Computed values

Zn-Hf co-doped wurtzite AlN with 8.33% Zn and 8.33% Hf on the cation sites, (0001) layer under equibiaxial strain of -3%, one Al40Zn4Hf4N48 special quasi-random cell, domain-wall-free polarity inversion through the h-BN-like layered structure by DFT (LDA) (remark: the same calculation in r2SCAN+rVV10 missed its lab check; real films switch at far lower fields) → intrinsic coercive field from the maximum slope of the switching path, forward 45.9 MV/cm, intrinsic coercive field from the maximum slope of the switching path, backward 45.3 MV/cm
Ti-doped polar orthorhombic Hf0.5Zr0.5O2 (Pca2₁) with Ti on 12.5% of cation sites, ε = 0% (biaxial), (111) film, Hf14Zr14Ti4O64 SQS supercell, uniform P reversal, oxygen moving across the cation planes via a Pbcm structure by DFT (PBEsol) (remark: the same calculation in r2SCAN+rVV10 missed its lab check; real films switch at far lower fields) → intrinsic coercive field from the maximum slope of the switching path, forward 13.8 MV/cm, intrinsic coercive field from the maximum slope of the switching path, backward 14.5 MV/cm
wurtzite GaN with Zn on 4.17% of the cation sites and Sn on 4.17% of the cation sites, stress-free, one quasi-random Ga44Zn2Sn2N48 cell, uniform polarization reversal through the layered hexagonal structure by r2SCAN+rVV10 (remark: this method missed its lab check; real films switch at far lower fields) → intrinsic coercive field from the maximum slope of the switching path, forward 38.3 MV/cm, intrinsic coercive field from the maximum slope of the switching path, backward 38.2 MV/cm
Hf0.5Zr0.5O2 (polar orthorhombic, No. 29) doped with Mg and W on 6.25% and 6.25% of the cation sites respectively, stress-free, one Hf14Zr14Mg2W2O64 SQS, homogeneous ferroelectric reversal along the tetragonal-mediated path by r2SCAN+rVV10 (remark: this method missed its lab check; the tetragonal structure is distorted; real films switch at far lower fields) → intrinsic coercive field from the maximum slope of the switching path, forward 12.0 MV/cm, intrinsic coercive field from the maximum slope of the switching path, backward 11.6 MV/cm
wurtzite ZnO with Ca on 25% of the cation sites, (0001) film at -2% biaxial strain, one quasi-random Zn36Ca12O48 cell, uniform polarization reversal through the layered hexagonal structure by DFT (PBEsol) (remark: the same calculation in r2SCAN+rVV10 missed its lab check; real films switch at far lower fields) → intrinsic coercive field from the maximum slope of the switching path, forward 54.4 MV/cm, intrinsic coercive field from the maximum slope of the switching path, backward 52.1 MV/cm
Hf0.5Zr0.5O2 (polar orthorhombic, No. 29) doped with Al and Ta on 6.25% and 6.25% of the cation sites respectively, ε = -2% (biaxial), (001) film, Hf14Zr14Al2Ta2O64 SQS supercell, uniform P reversal, oxygen moving across the cation planes via a Pbcm structure by DFT (PBEsol) (remark: the same calculation in r2SCAN+rVV10 missed its lab check; real films switch at far lower fields) → intrinsic coercive field from the maximum slope of the switching path, forward 14.8 MV/cm, intrinsic coercive field from the maximum slope of the switching path, backward 13.4 MV/cm
polar orthorhombic (Pca21) Hf0.5Zr0.5O2 with N on 3.12% of the anion sites and compensating vacancies on 1.56% of the O sites, (111)-oriented film at +2% epitaxial strain, biaxial, one Hf16Zr16O61N2 special quasirandom structure, uniform switching in which polar layers become spacers and vice versa by DFT (LDA) (remark: the same calculation in r2SCAN+rVV10 missed its lab check; real films switch at far lower fields) → intrinsic coercive field from the maximum slope of the switching path, forward 9.3 MV/cm, intrinsic coercive field from the maximum slope of the switching path, backward 5.2 MV/cm
As-doped wurtzite AlN (2.08% anion substitution), mechanically free, Al48N47As cell, homogeneous polarity inversion along the layered hexagonal pathway by DFT (r2SCAN) (remark: the same calculation in r2SCAN+rVV10 missed its lab check; real films switch at far lower fields) → intrinsic coercive field from the maximum slope of the switching path, forward 32.8 MV/cm, intrinsic coercive field from the maximum slope of the switching path, backward 32.8 MV/cm
Hf0.5Zr0.5O2:(La,Cl) in the polar Pca2₁ phase, 6.25% cation-site La and 3.12% anion-site Cl, no applied stress, one quasirandom Hf15Zr15La2O62Cl2 supercell, single-domain homogeneous reversal, Pbcm-mediated, O crossing from one side of the cation planes to the other by DFT (PBEsol) (remark: the same calculation in r2SCAN+rVV10 missed its lab check; real films switch at far lower fields) → intrinsic coercive field from the maximum slope of the switching path, forward 14.0 MV/cm, intrinsic coercive field from the maximum slope of the switching path, backward 12.9 MV/cm
HfO2 (polar orthorhombic, No. 29) doped with Al and Mo on 6.25% and 3.12% of the cation sites respectively, no applied stress, one quasirandom Hf29Al2MoO64 supercell, single-domain homogeneous reversal, Pbcm-mediated, O crossing from one side of the cation planes to the other by DFT (r2SCAN) (remark: the same calculation in r2SCAN+rVV10 missed its lab check; real films switch at far lower fields) → intrinsic coercive field from the maximum slope of the switching path, forward 16.7 MV/cm, intrinsic coercive field from the maximum slope of the switching path, backward 16.0 MV/cm
polar Pca2₁ phase of Hf0.5Zr0.5O2 with 3.12 cat.% Sr and compensating vacancies on 1.56% of O sites, ε = -1% (biaxial), (111) film, Zr16Hf15SrO63 SQS supercell, uniform P reversal, oxygen moving across the cation planes via a Pbcm structure by r2SCAN+rVV10 (remark: this method missed its lab check; real films switch at far lower fields) → intrinsic coercive field from the maximum slope of the switching path, forward 16.8 MV/cm, intrinsic coercive field from the maximum slope of the switching path, backward 16.6 MV/cm
In-substituted wurtzite GaN (8.33% cation-site substitution), (0001) layer under equibiaxial strain of -1%, one Ga44In4N48 special quasi-random cell, domain-wall-free polarity inversion through the h-BN-like layered structure by DFT (LDA) (remark: the same calculation in r2SCAN+rVV10 missed its lab check; real films switch at far lower fields) → intrinsic coercive field from the maximum slope of the switching path, forward 49.8 MV/cm, intrinsic coercive field from the maximum slope of the switching path, backward 49.8 MV/cm
polar orthorhombic (Pca21) HfO2 with Lu on 6.25% of the cation sites and compensating vacancies on 1.56% of the O sites, (111) film at 0% biaxial strain, one quasi-random Hf30Lu2O63 cell, uniform polarization reversal through the tetragonal structure by DFT (PBEsol) (remark: the same calculation in r2SCAN+rVV10 missed its lab check; real films switch at far lower fields) → intrinsic coercive field from the maximum slope of the switching path, forward 14.8 MV/cm, intrinsic coercive field from the maximum slope of the switching path, backward 14.3 MV/cm
polar Pca2₁ phase of HfO2 with 6.25 cat.% Sc and compensating vacancies on 1.56% of O sites, ε = -1% (biaxial), (111) film, Hf30Sc2O63 SQS supercell, uniform P reversal, oxygen moving across the cation planes via a Pbcm structure by r2SCAN+rVV10 (remark: this method missed its lab check; real films switch at far lower fields) → intrinsic coercive field from the maximum slope of the switching path, forward 18.0 MV/cm, intrinsic coercive field from the maximum slope of the switching path, backward 17.6 MV/cm
o-ZrO2 (Pca2₁, polar), (101) orientation, +2% biaxial strain, uniform P reversal, +P → tetragonal → -P by DFT (LDA) (remark: the same calculation in r2SCAN+rVV10 missed its lab check; real films switch at far lower fields) → intrinsic coercive field from the maximum slope of the switching path, forward 7.8 MV/cm, intrinsic coercive field from the maximum slope of the switching path, backward 7.8 MV/cm
Zn-Ti co-doped wurtzite AlN with 8.33% Zn and 8.33% Ti on the cation sites, (0001) layer under equibiaxial strain of -3%, one Al40Zn4Ti4N48 special quasi-random cell, domain-wall-free polarity inversion through the h-BN-like layered structure by DFT (r2SCAN) (remark: the same calculation in r2SCAN+rVV10 missed its lab check; real films switch at far lower fields) → intrinsic coercive field from the maximum slope of the switching path, forward 46.9 MV/cm, intrinsic coercive field from the maximum slope of the switching path, backward 46.5 MV/cm